CaReF6 (R-3) / DFT-LDA / maximum local spin moment: 2.436 Bohr magnetons
NbWSe4 (Cm) / HSE06 hybrid DFT (remark: doubtful: it includes the strain energy of another functional's geometry) / E_form: -0.66 eV per atom
VFeCoGa (F-43m), +0.8% biaxial strain in the (001) plane / DFT (PBEsol) (remark: without LO-TO splitting) / top zone-centre optical mode: 258 cm^-1
Al₅As₃Bi₂ (R3m), on the lattice of Al5As3Sb2 / PBE0 / calculated band gap: 1.33 eV
Li₄CuNBr₂ (Immm) / DFT (PBEsol) (remark: doubtful) / directionally averaged hole effective mass (harmonic mean): 1.099 m₀
VTi₂Se₄Te₂ (C2/m) / TPSS / net magnetization: 0.16 μB per atom
Sc₂Co₃Ir₃B₄ (Cmmm) / HSE03 / volume: 11.5 Å3/atom
Sc₄GaB₃O₁₂ (P-1) / DD-RSH-CAM / calculated minimum vertical band gap: 6.744 eV
Ba4CoCuO6 (C2/m) / LDA+U / maximum local spin moment: 1.928 Bohr magnetons
RhCuAl₂ (P6₃mc) / DFT (PBEsol) / volume: 14.2 Å3/atom
CaSO₂ (Aea2) / DFT (PBEsol) / static relative permittivity: 11.4
Cs₂Pb₂I₃Cl₂Br (Amm2) / PET-OMat-S (machine-learned potential) / highest Gamma-point phonon wavenumber of the calculated cell: 201.8 cm^-1
Rh₃Ag (Cmmm) / r2SCAN meta-GGA / density: 11.93 g/cm³ / ⟨dNN⟩: 2.714 Å / lattice constant a: 5.488 Å / lattice parameter b: 7.785 Å / c: 2.714 Å / average distance from the Rh site to its 12 nearest neighbors: 2.737 Å
CaAgGaTe₃ (Cm) / DFT-LDA / calculated band gap: 0.23 eV
Cu₂Al (C2/m) / EAM (force field) (remark: doubtful: it relaxed to a cell whose proportions differ from the given one's by over 8%; without LO-TO splitting) / top zone-centre optical mode: 310 cm^-1
TiZr₂Al (I4/mmm), on the lattice of ScZr2Al / TM / density of electronic states g(E) within roughly 0.2 eV on either side of the Fermi level: 1.010 states/eV per atom / mean Fermi velocity ⟨vF⟩: 2.708 10⁵ m/s
Zn₂GeSiAs₄ (I-42m) / DFT-LDA / calculated band gap: 0.00 eV
Nb2Cr (I4/mcm) / OFR2 / volume: 16.1 Å3/atom
MgPb₂I₆ (C2/m), +3% uniaxial strain along [010], other dimensions held / r2SCAN+D3(BJ) / elastic strain energy: 3.404 meV per atom / uniaxial stress σ (positive in tension): 0.863 GPa
HP1-silicon disulfide (P2₁/c), at 2 GPa / DFT-LDA / lowest zone-centre optic mode frequency (negative when imaginary): 89.14 cm^-1
Ag₆P₂O₆SeS (R3) / DFT-LDA / directionally averaged hole effective mass (harmonic mean): 0.729 m₀
gamma-tellurium dioxide (P2₁2₁2₁), +4.5% shear strain between [010] and [001] / r2SCAN meta-GGA / elastic strain energy: 4.659 meV per atom / τ_shear: 2.083 GPa
Hg₃Zn₂Te₅ (I-4m2) / r2SCAN meta-GGA (remark: doubtful: the gap is so narrow that the bands may be inverted) / CBM effective mass: 0.03 m₀
TeP2O6F2 (P-3), +1% biaxial strain in the (0001) plane, other dimensions held / rVV10 / lowest zone-centre optic mode frequency (negative when imaginary): 58.99 cm^-1
MgHgTe₂ (P-4m2), -1% biaxial strain in the (001) plane / r2SCAN meta-GGA / volume: 34.4 Å3/atom
HgZn2Te3 (C2) / r2SCANh / calculated band gap: 1.24 eV
GeAs2Te4 (R-3m) / HSE06 hybrid DFT / calculated minimum vertical band gap: 0.517 eV
InMnVBr₆ (P312) / DFT-LDA / E_form: -1.18 eV per atom
Ga₇N₂P₂As₃ (R3m), +1.5% biaxial strain in the (0001) plane / HSE06 hybrid DFT / volume: 19.2 Å3/atom
ScGa₂AlN₄ (Amm2), +1.5% uniaxial strain along [100] / r2SCAN meta-GGA / elastic strain energy: 1.930 meV per atom / uniaxial stress σ (positive in tension): 3.610 GPa
La₃NiAg₂ (P4/mmm) / DFT (PBEsol) (remark: without LO-TO splitting) / top zone-centre optical mode: 114 cm^-1
Sc₆AlGaSi₄ (C2/m) / r2SCAN+SOC / volume: 18.7 Å3/atom